crystal	case	theory	remark	result
amorphous phase of In-Ga-Zn-O with 1:1:2 cation stoichiometry	O atom (bonded to 1 In, 1 Ga and 1 Zn; to 2 In, 1 Ga and 1 Zn without the defect; 2.41 Å from the defect) at an O vacancy (charge +2; the missing O was bonded to 2 In and 1 Ga; nearest metals In at 2.2 Å, Ga at 2.5 Å, In at 2.5 Å, Zn at 3.4 Å and In at 3.9 Å)	HSE06 on r²SCAN geometries	such values missed their lab check; a learned potential made the glass; includes a lasting rearrangement of the glass	¹⁷O quadrupole coupling C_Q (eQV_zz/h) 4.88 MHz
amorphous phase of In-Ga-Zn-O with 3:1:2 cation stoichiometry	O atom (bonded to 2 In and 1 Zn; 3.34 Å from the defect) at interstitial H (charge -1; as a hydroxyl; nearest metals Zn at 2.3 Å, Zn at 2.5 Å, In at 2.8 Å, In at 2.8 Å and Zn at 2.9 Å)	HSE06 on r²SCAN geometries	such values missed their lab check; a learned potential made the glass; it may ionize in a larger cell; metals trap two of the electrons, and in HSE06 such forms are almost never as stable as charge +1	¹⁷O quadrupole coupling C_Q (eQV_zz/h) -2.60 MHz
arsenic dangling bond (backed by two gallium atoms and one indium atom) with added hydrogen near the interface of In0.5Ga0.5As(110) with Al2O3	0.6 Å into the In0.5Ga0.5As from interface 1, the upper (110) face of In0.5Ga0.5As against Al2O3	r2SCAN meta-GGA	one site in one model; one charge is only metastable; a lower structure may be missing; the same calculation in HSE06 missed its lab check	Et − Ev (+1/0), In0.5Ga0.5As -0.36 eV
gas-phase reaction e + InF → F⁺ + In + 2e	-	ωB97M-V//ωB97X-D3(BJ)	not checked against measurements	reaction threshold energy from thermochemistry at 0 K 22.78 eV